With HSE06, we obtain for a ruthenium-for-aluminum substitution in wurtzite AlN [P6<sub>3</sub>mc] (q = -2, 3 unpaired spins) a d(Ru–N) to the closest N atom of 2.15 Å, a bond-stretching force constant k between Ru and its nearest N neighbor of 6.0 eV/Å², a distance from Ru to each of its 2nd to 4th closest N neighbours of 2.20 Å and a radial force constant k<sub>r</sub> between Ru and each of the 2nd to 4th closest neighbouring N atoms of 5.7 eV/Å².